crystal & case & functional & remark & resonant phonon-scattering frequency [THz] \\
\hline
3C-silicon carbide & Zn replacing Si ($\mathrm{Zn_{Si}}$), uncharged, 2 unpaired e⁻ & r²SCAN + T-matrix & not checked against measurements; leaves out scattering by the defect's spin or reorientation; rough, as its spin state depends on the k-points & 4.1 \\